First-principles data

We ran r²SCAN+U on the rubidium neptunium vanadium oxide RbNpVO₆ [#5] and found that its on-site magnetic moment m_Np is 0.81 μB.